formula, case, method, remark, integrated spin density summed over all Al sites [electrons], integrated spin density summed over all F sites [electrons], integrated spin density summed over all O sites [electrons]
alpha-Al2O3, "F_O, 0 charge state, S = 1/2, symmetry close to C2", PBEsol on HSE06 geometries, this charge is never the stable one, 0.48, 0.14, 0.38